Compound  Case  Functional  Remark  Result
non-crystalline HfO2 with 6.7 surface OH groups per square nanometer  reaction [C5H7O2]* + HfI4 → I* + [C5H7O2]HfI3* at a full inhibitor layer of acetylacetone (enol) (bound by Hacac + OH* → C5H7O2* + H2O; 3.3 per nm²), less one molecule per cell,, 1.19 nm² supercell, gas pressure 10 Pa  transition-state theory on rev-vdW-DF2//r2SCAN+rVV10  not checked against measurements; from a constrained structure, not a true saddle; one patch of a glass that a learned potential made; the constraint may raise the top; with estimated vibrations  log10 k_fwd (k_fwd in s⁻¹, adsorbed reactant) at 250 °C -5.1
adsorbed CH3NCH2 on Mo(111)  -  rev-vdW-DF2  -  change in zero-point energy upon adsorption 0 eV; total net Bader charge summed over the adsorbate atoms -0.84 e; adsorption-induced work function shift Δφ for a surface area of 1.2 nm² per adsorbate -0.33 eV; highest unscaled harmonic adsorbate frequency ω_max 2996 1/cm